Computed values

We ran r2SCAN+rVV10 on Li-Sc co-doped h-BN-like ZnO (16.7% Li, 16.7% Sc of cation sites), constrained to be planar (no applied stress, one SQS realization with cell contents Zn32Li8Sc8O48) (remark: the same calculation in HSE06 missed its lab check) and found that its calculated bandgap energy (counting any defect levels) is 1.55 eV. When Ca on Al's site next to O on N's site in wurtzite AlN in P63mc (charge 0, atom: Al with 3 N at 1.85 to 1.89 Å and 1 O at 1.88 Å, 1.9 Å from the defect) is calculated with r2SCAN ΔSCF (remark: such values missed their lab check, which had only other elements), the Al 2p binding energy shift with respect to the pristine bulk is 0.66 eV, the Al 2p BE shift due to initial-state effects, relative to the perfect lattice is 0.58 eV and the final-state contribution to the Al 2p core-level shift relative to the perfect crystal is 0.08 eV. When a bilayer of α-In2Se3-type In2Te3 (fourfold side down) in AbBcA BaAcB stacking (stacking order: bottom → top, anions: uppercase) is calculated with rev-vdW-DF2 (remark: not checked against measurements; rough, as the gap is nearly or fully closed; a layer's own planes slip at some shifts, so it may keep its form only by symmetry), the calculated bandgap energy is 0.02 eV. When a substitutional bromine impurity at the selenium site in MgZn7Se8 in F-43m, cubic (ordered alloy, 16e site, 3Zn+1Mg neighbours, mean bond 2.47 Å, Br at -1.95 eV and Se at -1.7 eV relative to their elemental phases, under the growth that favours the defect most) is calculated with r2SCAN with HSE06 band edges + a hydrogenic model with r2SCAN's band mass (remark: not checked against measurements), the E_f(q = 0, E_F = E_VBM) is 1.63 eV. When the cleavage of the Si–O bond by HF in water for the SiF3-OSiH3 cluster model of SiO2 (with 4 extra explicit water molecules and 1 M etchant, via an associative route) is calculated with LC-ωPBE-D3(BJ)/SMD//B3LYP-D4 (remark: this method missed its lab check), the G(reactant complex) − G(separated reactants) at 25 °C is 26.3 kJ mol⁻¹, the relative free energy ΔG of the adduct IM1 at 25 °C (separated reactants taken as zero) is -1.4 kJ mol⁻¹, the relative free energy of TS2 at 25 °C (Si-O bond formation, separated reactants taken as zero) is 16.6 kJ mol⁻¹, the Gibbs free energy change from the separated reactants to the second intermediate, an adduct, at 25 °C is 8.5 kJ mol⁻¹, the ΔG(INT3, adduct) vs. separated reactants at 25 °C is -4.1 kJ mol⁻¹ and the fourth transition-state free energy with respect to infinitely separated reactants (silicon–oxygen bond cleavage, 25 °C) is 23.7 kJ mol⁻¹. When the reaction Ti(CH3)Cl3* → Ti(CH2)Cl3* + H* on Si-terminated C54-TiSi2(111) precovered with 10.3 Cl per nm² (1.36 nm² cell) is calculated with harmonic transition-state theory on optB88-vdW//rev-vdW-DF2 (remark: the same calculation in rev-vdW-DF2 missed its lab check on clean surfaces' barriers; the surface itself rearranges; the layer rearranges into a lower form than its reference; it may split as it lands; the layer has a lower arrangement that the search missed; counts from the reactant's rearranged layer; the top may be too high, as its layer is in a higher form than the reactant's; may include a further rebuilding of the surface; may be too fast, as any rise to the separated fragments isn't counted), the log10(k_1/s⁻¹), forward step, T = 200 °C is -6.8, the log10(k_1/s⁻¹), forward step, T = 300 °C is -3.6 and the log10(k_1/s⁻¹), forward step, T = 400 °C is -1.4. When the gas-phase oxidative addition of HBr to Pt(CH3)2(CO)2 to form PtH(CH3)2Br(CO)2 is calculated with CCSD(T)//ωB97X-D3(BJ) (remark: the same calculation in ωB97M-V missed its lab check on activation energies; its basis overbinds saddles with such heavy atoms, so the barrier is probably too low), the 298 K activation enthalpy for the singlet channel measured from the separated-reactant asymptote is 101.0 kJ mol⁻¹. When an In atom (bonded to 6 O; 2.57 Å from the defect) at interstitial H (charge -1; as a hydroxyl; nearest metals In at 2.4 Å, In at 2.6 Å, In at 2.8 Å, In at 2.8 Å and In at 3.5 Å) in amorphous In-Ga oxide (In:Ga = 3:1) is calculated with LAK on r2SCAN geometries (remark: such values missed their lab check, which had only other elements; a learned potential made the glass; it may ionize in a larger cell; metals trap two of the electrons, and in HSE06 such forms are almost never as stable as charge +1; includes a lasting rearrangement of the glass), the ¹¹⁵In nuclear quadrupole coupling constant (C_Q) is 277 MHz.